First-principles data

| formula | system | functional | remark | oxygen-17 quadrupolar coupling C_Q [MHz] | η_Q |
|---|---|---|---|---|---|
| amorphous InGaZnO4 of low density (4.75 g/cm³) | O atom (of a hydroxyl; neighbours Ga at 1.83 Å (which has 4 O), Zn at 2.01 Å (4 O); H at 0.975 Å; 0.97 Å from the defect) at interstitial H (charge -1; as a hydroxyl; nearest metals Ga at 2.3 Å, Zn at 2.4 Å, In at 2.6 Å, Zn at 2.9 Å and In at 3.0 Å) | LAK on r2SCAN geometries | such values missed their lab check; a learned potential made the glass; metals trap two of the electrons, and in HSE06 such forms are almost never as stable as charge +1; the sign means little, as η is near 1 | -5.37 | 0.89 |